DFT results

Ca₂Sc₃Bi₄ in P2₁/c, no. 14 by r2SCAN+rVV10 -> saturation magnetisation μ_0M_s 0.047 T, electron spin polarisation at εF 94 %